Crystal & Case & Functional & Remark & Result \\
\hline
aminated monoclinic HfO$_{2}$(001) with 3.8 × 10¹⁴ cm⁻² bridging NH$_{2}$ and 3.8 × 10¹⁴ cm⁻² bridging OH & reaction MoO2Cl2 → MoO2Cl(H)* + Cl* (addition of the surface's O-H to its oxo ligand, with what it took from the surface in brackets, in which further bonds part too), simulation cell cross-section 1.06 nm² & ωB97M-V//r2SCAN+rVV10 & not checked against measurements; other bonds change too; the slab has a lower form & reaction energy to the adsorbed products, relative to the separated reactants -1.88 eV \\
model Ru native oxide: disordered RuO$_{2}$ overlayer on Ru(0001), 3.8 OH per nm² & reaction Ru(EtCp)2 → C14H17Ru* + H* (by C-H scission; Ru(EtCp)2 = bis(ethylcyclopentadienyl)ruthenium) at a full inhibitor layer of butylphosphonic acid (bound by BuPO3H2 + OH* → PC4H10O3* + H2O; 3.8 per nm²), less one molecule per cell,, simulation cell cross-section 1.57 nm² & optB88-vdW//r2SCAN+rVV10 & not checked against measurements; its electronic state is in doubt; one patch of a glass that a learned potential made; the reference layer relaxed to a lower form & reaction energy to the adsorbed products, relative to the separated reactants 0.71 eV \\
bare CoSi2(111), ending in a Si-Co-Si trilayer & reaction [C6H6N]* + Ru(tmm)(CO)3 → [C6H6N]Ru(tmm)(CO)2* + CO (Ru(tmm)(CO)3 = tricarbonyl(trimethylenemethane)ruthenium) at a full inhibitor layer of aniline (bound by aniline → C6H6N* + H*; 3.6 per nm²), less one molecule per cell,, 1.10 nm² cell & rev-vdW-DF2//r2SCAN+rVV10 & not checked against measurements & reaction energy to the adsorbed products, relative to the separated reactants -0.07 eV; ΔE$_{rxn}$ (separated reactants → separated products) 1.43 eV \\
bare Ru(10$\bar{1}$0) surface & reaction Hf(NMe2)4 → Hf(NMe2)3* + NMe2* (Hf(NMe2)4 = tetrakis(dimethylamido)hafnium), simulation cell cross-section 0.92 nm² & RPBE//r2SCAN+rVV10 & not checked against measurements; its electronic state is in doubt; r2SCAN+rVV10's magnetism here may be an artefact & reaction energy to the adsorbed products relative to the separated reactants (annealed surface) -0.41 eV \\
bare Pt(111) surface & reaction Ru(acac)2(CO)2 → Ru(acac)2(CO)* + CO* (Ru(acac)2(CO)2 = bis(acetylacetonato)dicarbonylruthenium), simulation cell cross-section 1.67 nm² & RPBE//r2SCAN+rVV10 & not checked against measurements; its electronic state is in doubt & reaction energy to the adsorbed products, relative to the separated reactants 0.62 eV \\
amorphous SiO$_{2}$ with a surface F density of 4.1 nm⁻² & reaction F* + MoOCl4 → MoOFCl4* (bound by one of its O in the place of that F), simulation cell cross-section 1.45 nm² & r2SCAN+rVV10 & not checked against measurements; one patch of a glass that a learned potential made; the slab has a lower form & reaction energy to the adsorbed products, relative to the separated reactants 0.10 eV \\
bare Cu(111) & reaction HfCp(NMe2)3 → C11H22HfN3* + H* (by C-H scission; HfCp(NMe2)3 = (cyclopentadienyl)tris(dimethylamido)hafnium) at a full inhibitor layer of thiophene (bound by thiophene → C4H3S* + ½ H2; 4.7 per nm²), less one molecule per cell,, 1.48 nm² cell & optB88-vdW//r2SCAN+rVV10 & not checked against measurements; a product has no bond to the surface, and might desorb & reaction energy to the adsorbed products, relative to the separated reactants -0.12 eV \\
Si$_{0.5}$Ge$_{0.5}$(100)(2×1) at 1 ML H coverage (one H on each dimer atom) & reaction GeCl4 → GeCl3* + Cl*, simulation cell cross-section 1.22 nm² & optB88-vdW//r2SCAN+rVV10 & not checked against measurements; one random arrangement of the alloy; other bonds change too & reaction energy to the adsorbed products, relative to the separated reactants -0.90 eV \\